aqueous [PtCl2(OH)(H2O)]⁻ (square planar, singlet) was studied in B3LYP-D4/C-PCM with no outer waters, where its shortest bond length from Pt to Cl equals 2.343 Å, its longest bond length from Pt to Cl equals 2.352 Å, its bond length from Pt to hydroxide equals 1.990 Å and its bond length from Pt to water equals 2.123 Å.
aqueous-phase [PtCl3(OH)(H2O)2] (singlet with an octahedral ligand arrangement) was studied in B3LYP-D4/C-PCM with no outer waters, where its shortest bond length from Pt to Cl equals 2.297 Å, its longest bond length from Pt to Cl equals 2.354 Å, its bond length from Pt to hydroxide equals 1.963 Å, its shortest bond length from Pt to water equals 2.112 Å and its longest bond length from Pt to water equals 2.118 Å.